Calculated properties

According to DFT (r2SCAN), Ba6Mg19In4 in P1 has a shear modulus of elasticity of 23 GPa and an E-modulus of 55 GPa. According to DFT (r2SCAN), CaReO4 in I41/a has a shear modulus of elasticity of 36 GPa and an E-modulus of 94 GPa. According to DFT (r2SCAN), hexagonal SrCd3B8O16 in P63 has a shear modulus of elasticity of 97 GPa and an E-modulus of 248 GPa. At the DFT (r2SCAN) level, orthorhombic HoCu4Al in Cmmm shows a shear modulus of elasticity of 57 GPa and an E-modulus of 147 GPa. According to DFT (r2SCAN), orthorhombic TiNiGe in Pnma has a shear modulus of elasticity of 92 GPa and an E-modulus of 234 GPa. According to DFT (r2SCAN), Ca2Nb3Ge4 in Pnma has a shear modulus of elasticity of 63 GPa and an E-modulus of 159 GPa. At the DFT (r2SCAN) level, Ge5SiAs4 in C2/m shows a shear modulus of elasticity of 14 GPa and an E-modulus of 35 GPa. According to DFT (r2SCAN), tetragonal Cu4Ga3OsTe8 in P-4 has a shear modulus of elasticity of 23 GPa and an E-modulus of 62 GPa. At the DFT (r2SCAN) level, orthorhombic NaCuAl2S4 in Pmn21 shows a shear modulus of elasticity of 22 GPa and an E-modulus of 59 GPa. According to DFT (r2SCAN), orthorhombic TaGaSi in Fdd2 has a shear modulus of elasticity of 113 GPa and an E-modulus of 277 GPa. At the DFT (r2SCAN) level, hexagonal Zn3CoMn3O7 in P63 shows a shear modulus of elasticity of 30 GPa and an E-modulus of 83 GPa. At the r²SCAN+U level, monoclinic Co2ScAl3O8 in P21 shows a shear modulus of elasticity of 93 GPa and an E-modulus of 241 GPa. At the DFT (LDA) level, TiAl2Ge in I4/mmm shows a shear modulus of elasticity of 79 GPa and an E-modulus of 195 GPa. At the DFT (r2SCAN) level, CsCo3O6 in Cmcm shows a shear modulus of elasticity of 31 GPa and an E-modulus of 81 GPa. According to DFT (r2SCAN), NaBC in P63/mmc has a shear modulus of elasticity of 119 GPa and an E-modulus of 280 GPa. At the DFT (r2SCAN) level, tetragonal Y2Fe3Si5 in P4/mnc shows a shear modulus of elasticity of 108 GPa and an E-modulus of 257 GPa. According to DFT-PBEsol, β-WB in Cmcm has a shear modulus of elasticity of 203 GPa and an E-modulus of 514 GPa. Measurements on it find a Young's modulus of 608 GPa (β, orthorhombic Bf CrB-type). According to DFT (r2SCAN), orthorhombic Cs6Rb3Al3H4F14 in Immm has a shear modulus of elasticity of 17 GPa and an E-modulus of 45 GPa. According to DFT (r2SCAN), monoclinic SnV2O7 in P21 has a shear modulus of elasticity of 25 GPa and an E-modulus of 63 GPa. According to DFT (r2SCAN), monoclinic Cu2V2Mo7S18 in C2/m has a shear modulus of elasticity of 40 GPa and an E-modulus of 100 GPa. At the r²SCAN+rVV10 level, Ca3Cd2O5 in C2/m shows a shear modulus of elasticity of 67 GPa and an E-modulus of 171 GPa. At the DFT (r2SCAN) level, ThCoNiH2 in P63/mmc shows a shear modulus of elasticity of 27 GPa and an E-modulus of 76 GPa. According to DFT (r2SCAN), hexagonal Ti5Ge4 in P63/mcm has a shear modulus of elasticity of 95 GPa and an E-modulus of 231 GPa. At the r²SCAN+U+rVV10 level, orthorhombic CrOF in Pmmn shows a shear modulus of elasticity of 62 GPa and an E-modulus of 149 GPa.